LDA predicts that hexagonal nickel sulphide (remark: doubtful) has a mean Fermi velocity of 3.625 10⁵ m/s. LDA predicts that Ba₂CuIr (space group R3m, no. 160) (remark: doubtful) has a mean Fermi velocity of 2.884 10⁵ m/s. WC gives Zn3Cd (space group Pm-3m) (remark: doubtful) a mean Fermi velocity of 13.10 10⁵ m/s. HISS predicts that MgPd₂V (space group P4/mmm, no. 123) (remark: doubtful) has a mean Fermi velocity of 5.173 10⁵ m/s. r²SCAN gives AgGa₂Zr (space group P4/mmm, no. 123) (remark: doubtful) a mean Fermi velocity of 6.802 10⁵ m/s. LDA gives CV₂ (space group P3̄m1, no. 164) (+3% uniaxial strain along [0001]) (remark: doubtful) a mean Fermi velocity of 1.990 10⁵ m/s. LDA gives CuZr₃ (space group P4/mmm, no. 123) (remark: doubtful) a mean Fermi velocity of 2.647 10⁵ m/s. LDA predicts that AuTa (space group P4/nmm, no. 129) (remark: doubtful) has a mean Fermi velocity of 5.085 10⁵ m/s.